First-principles data

| Formula | Space group | Theory | Formation energy per atom [eV/atom] |
|---|---|---|---|
| Cs₂PuO₂Br₄ | #12 | DFT-PBEsol | -2.0 |